First-principles data

Task: estimate the r²SCAN with spin–orbit coupling result for Hf4FeRu3 (space group Pmmm).
Answer: magnetic anisotropy constant K 0.11 MJ/m³ and magnetocrystalline anisotropy energy 0.093 meV per magnetic atom